{"compound": "HfO2", "space_group": "Pca21", "system": "Mg on Hf's site next to Si on Hf's site", "method": "r2SCAN", "remark": "the host may rearrange around Mg_Hf–Si_Hf(0); the host may rearrange around Mg_Hf(0)", "complex binding energy for (Mg_Hf-Si_Hf)⁰ formed from Mg_Hf⁰ + Si_Hf⁰ (isolated defects minus complex) [eV]": 1.61}